Computed values

hexagonal trivanadium tetrasulfide (V3S4) in P63/m, at a temperature of 300 K | r²SCAN | median heat-carrier speed in the least thermally conductive direction: 2.3 km s⁻¹ | median lifetime of the phonons responsible for heat conduction along the hardest heat-flow direction: 15 ps
SrCaSi in Pnma, electrons | HSE06 with spin–orbit coupling | highest power factor normalised by the relaxation time at 300 K: 6.8 ×10¹⁰ W/(m K² s) | highest power factor normalised by the relaxation time at 600 K: 22 ×10¹⁰ W/(m K² s) | highest power factor normalised by the relaxation time at 900 K: 38 ×10¹⁰ W/(m K² s)
Cs2LiScCl6 in R-3m, electrons | HSE06 with spin–orbit coupling (remark: The electrons are so heavy that they may hop rather than move in bands, which the calculation assumes) | 600 K Seebeck coefficient when doped to 1e+18 carriers per cubic centimeter: -790 μV K⁻¹ | 600 K Seebeck coefficient when doped to 1e+19 carriers per cubic centimeter: -591 μV K⁻¹ | 600 K Seebeck coefficient when doped to 1e+20 carriers per cubic centimeter: -392 μV K⁻¹ | 600 K Seebeck coefficient when doped to 1e+21 carriers per cubic centimeter: -192 μV K⁻¹
NASICON-type SrTi4(PO4)6 | r²SCAN | pressure coefficient of the highest-frequency mode: 4.3 cm-1/GPa | mode Grüneisen parameter of the highest-frequency phonon: 0.22 | smallest Gruneisen parameter of phonon modes at 50 cm-1 and above: -2.2 | B: 63 GPa
h-BN in P63/mmc | r2SCAN+rVV10 | B phonon band center: 907 cm-1 | N phonon band center: 774 cm-1
rhombohedral ordered CdTe0.25S0.75 in R3m, conduction-band electrons | HSE06 with spin–orbit coupling | 600 K Seebeck coefficient when doped to 1e+18 carriers per cubic centimeter: -297 μV K⁻¹ | 600 K Seebeck coefficient when doped to 1e+19 carriers per cubic centimeter: -162 μV K⁻¹ | 600 K Seebeck coefficient when doped to 1e+20 carriers per cubic centimeter: -52 μV K⁻¹
rhombohedral Ca2AsI in R-3m, p-type transport | HSE06 with spin–orbit coupling | (S²σ/τ)_max at T = 300 K subject to abs(S) ≥ 100 μV/K: 3.7 ×10¹⁰ W/(m K² s)
orthorhombic Rb2Se3 in Cmc21, at a temperature of 300 K | r2SCAN+rVV10 | a-axis phonon thermal conductivity κph: 0.78 W/(m K) | b-axis lattice thermal conductivity: 0.69 W/(m K) | lattice thermal conductivity along the c axis: 0.63 W/(m K)
rock-salt titanium(IV) carbide in Fm-3m | r²SCAN | highest phonon frequency ω_max: 743 cm-1 | average phonon frequency ⟨ω⟩: 450 cm-1 | Debye characteristic temperature from the first moment of the phonon spectrum: 863 K | width of the largest phonon bandgap: 46 cm-1 | vibrational zero-point energy: 83.7 meV atom⁻¹ | constant-volume specific heat capacity at 298 K: 0.566 J/(g K); vs experiment: Debye temperature = 916 K (single crystal)
monoclinic ordered Mg0.5Zn0.5S in Cm | r²SCAN | piezoelectric stress coefficient e33 maximized over crystal orientation: 0.40 C m⁻² | maximum longitudinal piezoelectric strain coefficient: 5.9 pC/N | highest piezoelectric d constant for shear deformation: 9.7 pC/N | hydrostatic piezoelectric strain coefficient (magnitude): 0.2 pC/N | highest longitudinal piezoelectric coefficient g: 81.1 mV m/N | largest squared electromechanical coupling coefficient for thickness vibration: 2.0 %
hexagonal La3(TeO6)(BO3) in P63 | r²SCAN | frequency of the most intense Raman mode: 719 cm-1 | percent area of the most intense Raman band: 12 | scattering efficiency of the strongest Raman line: 51 ×10⁻⁹ per cm per sr | differential Raman cross section per unit volume summed over all lines: 440 ×10⁻⁹ per cm per sr | mean ε∞: 3.80
monoclinic Sb3O4Cl in P2/c, conduction-band electrons | r2SCAN with spin–orbit coupling | 300 K Seebeck coefficient when doped to 1e+18 carriers per cubic centimeter: -569 μV K⁻¹ | 300 K Seebeck coefficient when doped to 1e+19 carriers per cubic centimeter: -372 μV K⁻¹ | 300 K Seebeck coefficient when doped to 1e+20 carriers per cubic centimeter: -189 μV K⁻¹ | 300 K Seebeck coefficient when doped to 1e+21 carriers per cubic centimeter: -69 μV K⁻¹